Computed values

DFT (r2SCAN) predicts that Li₃InBr₆ (C2/c) has a r2SCAN band gap before spin-orbit correction of 3.28 eV.

DFT (r2SCAN) predicts that Y₂NiRhAl (Imm2) has a ρλ figure of merit along the worst transport axis of 23.8 ×10⁻¹⁶ Ω m².

r2SCAN+rVV10 gives ordered Cs₁.₅Li₀.₅MgCl₄ (P3̄m1) a hole effective mass in the ab plane of 16 m₀ and a hole effective mass along [001] of 12 m₀.

r2SCAN+rVV10 predicts that K₃Ho₃US₈ (R3̄m) has a dNN(U–S) of 2.72 Å, a dNN(Ho–S) of 2.73 Å and a dNN(K–S) of 3.18 Å.

DFT (r2SCAN) gives Zr2N2Te (Immm) a dNN(Zr–N) of 2.15 Å and a dNN(Zr–Te) of 2.99 Å.

As measured, BaMnF4 (Cmc21) has a refractive index of 1.48 (at 589 nm, least principal value). r2SCAN+U shifted to the HSE06 gap gives barium manganese tetrafluoride (I4₁/amd) a static refractive index n(0) of 1.43, an ε_inf of 2.06, an index of refraction at 589 nm of 1.44, a Δn (long-wavelength limit) of 0.022, a birefringence at a wavelength of 589 nm of 0.024 and a νd of 74.

r2SCAN+rVV10 predicts that KScGeBr₆ (P3̄1c) has a conduction-band effective mass parallel to the ab plane of 32 m₀.

r2SCAN+rVV10 shifted to the HSE06 gap predicts that Na₃InCl₆ (P3̄1c) has an absorption threshold for vertical transitions at α = 1 μm⁻¹ of 5.44 eV, a calculated absorption onset relative to the band gap of 0.05 eV, an absorption threshold for vertical transitions at α = 10 μm⁻¹ of 5.66 eV, a direct contribution to the absorption coefficient at 589 nm of 0.00 per μm and a limiting efficiency of a 0.5-micrometre-thick solar cell based on the direct absorption spectrum of 0.0 %.

DFT (r2SCAN) gives YMg₅Cu₂ (Immm) a reflectivity at 450 nm of 66 %, a reflectivity at 550 nm of 67 %, a reflectivity at 633 nm of 68 % and a reflectivity at 650 nm of 68 %.

hybrid DFT (HSE06) predicts that Li₃CoO₃ (P1̄) has a highest Co on-site moment magnitude within atom-centered spheres of 2.83 Bohr magnetons and a highest O on-site moment magnitude within atom-centered spheres of 0.32 Bohr magnetons.

r2SCAN+rVV10 predicts that Rb₂Li₂CeTe₄ (C2/m) has a V/N of 33.5 Å³/atom.

DFT (r2SCAN) predicts that Sr₂Ca₃Au₄ (P2₁/c) has an average QTAIM atomic volume of Sr of 21.5 Å3, an average QTAIM atomic volume of Ca of 15.1 Å3 and an average QTAIM atomic volume of Au of 40.7 Å3.

r2SCAN+U gives BaCuHg₂F₈ (P1̄) an E_f of -2.29 eV/atom.

DFT (r2SCAN) predicts that Sr₂Ag₂Sn (C2/c) has a Fermi-level density of states of 0.16 per eV per atom.

r2SCAN+rVV10 gives Na₂MnSnS₄ (C2) an EFG Vzz (Mn) of 5.03 ×10²¹ V/m², a Mn quadrupolar asymmetry parameter ηQ of 0.83, a modulus of the manganese nuclear quadrupole coupling e²Qq/h of 40.1 MHz, a Mn NQR frequency ν_NQR (highest line) of 10.9 MHz, an EFG Vzz (Sn) of 7.44 ×10²¹ V/m² and a Sn quadrupolar asymmetry parameter ηQ of 0.57.

DFT (r2SCAN) predicts that SrTi₄(AsO₄)₆ (R3̄) has a B/G ratio of 1.35, a longitudinal acoustic velocity of 5.62 km/s, a transverse speed of sound of 3.43 km/s, a mean sound velocity vm of 3.79 km/s, a Debye temperature TD of 467 K and a lower limit of lattice thermal conductivity of 1.2 W/(m·K).

DFT (r2SCAN) gives Ba₃Ag₉Al₂ (Immm) an average Bader charge of Ba of 1.26 e, an average Bader charge of Ag of -0.58 e and an average Bader charge of Al of 0.72 e.

When Bi (R-3m) is measured, the longitudinal speed of sound is 2200 m/s (polycrystal) and the transverse speed of sound is 1.1 km/s (293 K, isotropic solid). When Bi (rhombohedral, R-3m) is measured, the Debye temperature is 119 K. r2SCAN+rVV10 gives simple cubic Bi (Pm-3m) (remark: metallic, and in good metals electrons carry most of the heat) a B/G ratio of 1.42, a longitudinal acoustic velocity of 3.11 km/s, a transverse speed of sound of 1.88 km/s, a mean sound velocity vm of 2.08 km/s, a Debye temperature TD of 191 K and a lower limit of lattice thermal conductivity of 0.36 W/(m·K).

DFT (r2SCAN) gives cadmium hexacyanoosmate(II) (P3̄1m) a dNN(C–N) of 1.17 Å, a dNN(Os–C) of 2.01 Å and a dNN(Cd–N) of 2.36 Å.

r2SCAN+rVV10 predicts that Ag₅Br₂Cl₅ (P1̄) has a calculated bandgap energy of 0.00 eV.

DFT (r2SCAN) predicts that Y₂IrAs (Amm2) has a wavelength of the reflectance dip of 670 nm and a reflectivity at the dip of 39 %.

r2SCAN shifted to the HSE06 gap gives LiPaCS (R3̄m) a no(589 nm) of 3.73 and a refractive index at 589 nm for light polarized along c of 3.31.

r2SCAN+rVV10 gives BaCuSb₂Te₄ (Cmcm) a Drude plasma frequency of 2.81 eV, a Fermi-surface rms average of vF of 7.19 ×10⁵ m/s, a ρ0λ product of 49.0 ×10⁻¹⁶ Ω m², a lowest free-carrier plasma energy of 0.69 eV, an ωp,max of 4.33 eV and an electrical resistivity times electron mean free path (ρ·λ) for transport along the best axis of 22.0 ×10⁻¹⁶ Ω m².

DFT (r2SCAN) predicts that Sr13Al14 (C2/m) has a Drude plasma frequency of 1.36 eV, a Fermi-surface rms average of vF of 2.34 ×10⁵ m/s, a ρ0λ product of 67.2 ×10⁻¹⁶ Ω m², a lowest free-carrier plasma energy of 1.14 eV, an ωp,max of 1.70 eV and an electrical resistivity times electron mean free path (ρ·λ) for transport along the best axis of 45.3 ×10⁻¹⁶ Ω m².